DFT results

At the GGA-PBEsol level, SrCdC2N4 (space group P2/m) shows a Γ-point frequency of the computational cell's topmost phonon branch of 2065 cm-1 and an E_mix (ref. CdCN2 and SrCN2, both R-3m) of 19.67 meV per atom.